DFT results

formula, space group, system, method, result
ZrSn3S7Se, No. 156, "neutral tin vacancy (VSn) (site 2 of 3), 36-atom cell", rVV10, calculated energy of the lowest unoccupied state relative to the highest occupied state 0.000 eV
tungsten dioxydichloride, No. 9, "two-dimensional (2D) nanosheet, 1 layer", r2SCAN meta-GGA, ionisation energy 8.4 eV
Sc6Zn5Sn, -, "slab model of the (010) surface, about 7 Å thick ({110} on the underlying cubic axes)", r2SCAN meta-GGA, vacuum work function 3.9 eV
K2HfH6, No. 189, "(10-10) facet, 10.9 Å film", HSE06 hybrid DFT, ionisation energy 4.5 eV